Calculated properties

Formula & Case & Method & Bond length H-As (at the defect, 64-site cell, one k-point) [Å] \\
\hline
cubic GaAs & Cu–H complex (Cu_Ga–H_i), q = -1, C3v & PBEsol at r2SCAN's lattice & 1.565 \\